Crystal & Case & Method & Remark & Result \\
\hline
H-terminated Si(100)-(2×1), one H per dimer atom & etch step (*O)(*Si)(*SiH)SiF + HF(g) → (*O)(*Si)SiF2 + *SiH2 (HF breaking the Si-Si dimer bond; O inserted in one of its back bonds), surface area of 1.18 nm² per cell & ωB97M-V//r2SCAN+rVV10 & r2SCAN+rVV10 missed its lab check on barriers & barrier height measured from the adsorbed state 1.67 eV; ΔE_TS (relative to the separated reactants) 1.31 eV; reverse activation barrier, E_a,rev 3.30 eV \\
α-cristobalite SiO2(101) with 4.9 single silanols per nm² & reaction O-Hf(C5H5)(NMe2)2* + O3 → O-Hf(NMe2)2(C5H5O3)* (oxidant's insertion; following O-H* + HfCp(NMe2)3 → O-Hf(C5H5)(NMe2)2* + HNMe2; the grafted Hf is bonded to one O of the surface), 1.63 nm² cell & rev-vdW-DF2//r2SCAN+rVV10 & not checked against measurements; a lower path may exist; a spin crossing wasn't calculated; an electron probably moves on adsorption; its electronic state is in doubt; one determinant describes ozone poorly; the surface has already gained unpaired spins & ΔE‡ (from the adsorbed state) 0.38 eV \\